DFT results

crystal, symmetry, system, theory, remark, result
Ca2NiP, Amm2, -, PBEsol+DMFT, -, long-time d-shell moment in the paramagnet (maximum over sites) 0.051 Bohr magnetons; largest equal-time local magnetic moment of any d shell 0.882 Bohr magnetons; quasiparticle mass enhancement 1.062
VTeSe, P2/m, -, PBEsol+DMFT, -, long-time d-shell moment in the paramagnet (maximum over sites) 1.016 Bohr magnetons; largest equal-time local magnetic moment of any d shell 2.077 Bohr magnetons; quasiparticle mass enhancement 1.828
WMoIrCo, Pmmm, -, PBEsol+DMFT, -, long-time d-shell moment in the paramagnet (maximum over sites) 0.151 Bohr magnetons; largest equal-time local magnetic moment of any d shell 1.736 Bohr magnetons; quasiparticle mass enhancement 1.201
Hf3NbPd8, Immm, -, PBEsol+DMFT, -, long-time d-shell moment in the paramagnet (maximum over sites) 0.124 Bohr magnetons; largest equal-time local magnetic moment of any d shell 1.709 Bohr magnetons; quasiparticle mass enhancement 1.027
TaHfMoS6, P3m1, -, PBEsol+DMFT, -, long-time d-shell moment in the paramagnet (maximum over sites) 0.030 Bohr magnetons; largest equal-time local magnetic moment of any d shell 1.766 Bohr magnetons; quasiparticle mass enhancement 1.014
CsVBr6, C2/m, on the lattice of CsVCl6, PBEsol+DMFT, -, long-time d-shell moment in the paramagnet (maximum over sites) 0.239 Bohr magnetons; largest equal-time local magnetic moment of any d shell 1.689 Bohr magnetons; quasiparticle mass enhancement 1.181
LuNiSiN, P4/nmm, -, PBEsol+DMFT, -, long-time d-shell moment in the paramagnet (maximum over sites) 0.067 Bohr magnetons; largest equal-time local magnetic moment of any d shell 0.973 Bohr magnetons; quasiparticle mass enhancement 1.122
WRh3, P63/mmc, -, PBEsol+DMFT, -, long-time d-shell moment in the paramagnet (maximum over sites) 0.085 Bohr magnetons; largest equal-time local magnetic moment of any d shell 1.277 Bohr magnetons; quasiparticle mass enhancement 1.146
Mg3ZnNi2In3, P-62m, -, PBEsol+DMFT, -, long-time d-shell moment in the paramagnet (maximum over sites) 0.017 Bohr magnetons; largest equal-time local magnetic moment of any d shell 0.928 Bohr magnetons; quasiparticle mass enhancement 1.137
NbZnPt2, P4/mmm, -, PBEsol+DMFT, -, long-time d-shell moment in the paramagnet (maximum over sites) 0.272 Bohr magnetons; largest equal-time local magnetic moment of any d shell 1.774 Bohr magnetons; quasiparticle mass enhancement 1.141
VW2, I4/mmm, -, PBEsol+DMFT, -, long-time d-shell moment in the paramagnet (maximum over sites) 0.072 Bohr magnetons; largest equal-time local magnetic moment of any d shell 1.780 Bohr magnetons; quasiparticle mass enhancement 1.075
RuSn, Pm-3m, -, PBEsol+DMFT, -, long-time d-shell moment in the paramagnet (maximum over sites) 0.074 Bohr magnetons; largest equal-time local magnetic moment of any d shell 1.431 Bohr magnetons; quasiparticle mass enhancement 1.148
RuPSe, P21/c, (001) in-plane biaxial strain of +0.75%, PBEsol+DMFT, -, long-time d-shell moment in the paramagnet (maximum over sites) 0.000 Bohr magnetons; largest equal-time local magnetic moment of any d shell 1.430 Bohr magnetons
TiO2, Pnma, -, PBEsol+DMFT, -, long-time d-shell moment in the paramagnet (maximum over sites) 0.000 Bohr magnetons; largest equal-time local magnetic moment of any d shell 1.163 Bohr magnetons
Heusler MnRu2Sb, -, -, PBEsol+DMFT, -, long-time d-shell moment in the paramagnet (maximum over sites) 3.701 Bohr magnetons; largest equal-time local magnetic moment of any d shell 3.835 Bohr magnetons
V3PtGeSi3, P4mm, -, PBEsol+DMFT, -, long-time d-shell moment in the paramagnet (maximum over sites) 0.435 Bohr magnetons; largest equal-time local magnetic moment of any d shell 1.944 Bohr magnetons; quasiparticle mass enhancement 1.257
WMoPt2, I4/mmm, -, PBEsol+DMFT, -, long-time d-shell moment in the paramagnet (maximum over sites) 0.114 Bohr magnetons; largest equal-time local magnetic moment of any d shell 1.744 Bohr magnetons; quasiparticle mass enhancement 1.051
MnCo, Pmma, -, PBEsol+DMFT, -, long-time d-shell moment in the paramagnet (maximum over sites) 0.435 Bohr magnetons; largest equal-time local magnetic moment of any d shell 2.101 Bohr magnetons; quasiparticle mass enhancement 1.552
Hf3Ni, P4/mmm, -, PBEsol+DMFT, -, long-time d-shell moment in the paramagnet (maximum over sites) 0.087 Bohr magnetons; largest equal-time local magnetic moment of any d shell 1.035 Bohr magnetons; quasiparticle mass enhancement 1.076
Cs2Au2TiS4, C222, -, PBEsol+DMFT, -, long-time d-shell moment in the paramagnet (maximum over sites) 0.047 Bohr magnetons; largest equal-time local magnetic moment of any d shell 1.502 Bohr magnetons
MnF2Cl2, P2/c, at 4.5 GPa, PBEsol+DMFT, -, long-time d-shell moment in the paramagnet (maximum over sites) 3.014 Bohr magnetons; largest equal-time local magnetic moment of any d shell 3.195 Bohr magnetons
MnSiO3, R-3, with the lattice vectors of MnGeO3, PBEsol+DMFT, -, long-time d-shell moment in the paramagnet (maximum over sites) 4.872 Bohr magnetons; largest equal-time local magnetic moment of any d shell 4.884 Bohr magnetons
ScHf4Ti, Amm2, (100) in-plane biaxial strain of -2.4%, PBEsol+DMFT, -, long-time d-shell moment in the paramagnet (maximum over sites) 0.151 Bohr magnetons; largest equal-time local magnetic moment of any d shell 1.636 Bohr magnetons; quasiparticle mass enhancement 1.060
Ta2Ni, P4/nmm, -, PBEsol+DMFT, -, long-time d-shell moment in the paramagnet (maximum over sites) 0.060 Bohr magnetons; largest equal-time local magnetic moment of any d shell 1.043 Bohr magnetons; quasiparticle mass enhancement 1.079
CoCu5, P4/mmm, +0.75% strain applied along the [001] axis, PBEsol+DMFT, -, long-time d-shell moment in the paramagnet (maximum over sites) 1.177 Bohr magnetons; largest equal-time local magnetic moment of any d shell 1.674 Bohr magnetons; quasiparticle mass enhancement 3.110
NaLaRuH6, F-43m, under +2.25% shear between [001] and [110], PBEsol+DMFT, -, long-time d-shell moment in the paramagnet (maximum over sites) 0.000 Bohr magnetons; largest equal-time local magnetic moment of any d shell 1.287 Bohr magnetons
Ru2Si, Fm-3m, pressure: 4 GPa, PBEsol+DMFT, -, long-time d-shell moment in the paramagnet (maximum over sites) 0.183 Bohr magnetons; largest equal-time local magnetic moment of any d shell 1.503 Bohr magnetons; quasiparticle mass enhancement 1.260
LiSrCuCl3F3, P1, -, PBEsol+DMFT, not the ground state, long-time d-shell moment in the paramagnet (maximum over sites) 0.917 Bohr magnetons; largest equal-time local magnetic moment of any d shell 1.057 Bohr magnetons
NiAl, C2/m, -, PBEsol+DMFT, -, long-time d-shell moment in the paramagnet (maximum over sites) 0.052 Bohr magnetons; largest equal-time local magnetic moment of any d shell 0.946 Bohr magnetons; quasiparticle mass enhancement 1.182
WMoN, C2/m, -, PBEsol+DMFT, -, long-time d-shell moment in the paramagnet (maximum over sites) 0.121 Bohr magnetons; largest equal-time local magnetic moment of any d shell 1.727 Bohr magnetons; quasiparticle mass enhancement 1.068
MnRhPtAl, F-43m, -, PBEsol+DMFT, -, long-time d-shell moment in the paramagnet (maximum over sites) 3.907 Bohr magnetons; largest equal-time local magnetic moment of any d shell 4.011 Bohr magnetons
NbW3, Pm-3n, -, PBEsol+DMFT, -, long-time d-shell moment in the paramagnet (maximum over sites) 0.077 Bohr magnetons; largest equal-time local magnetic moment of any d shell 1.708 Bohr magnetons; quasiparticle mass enhancement 1.030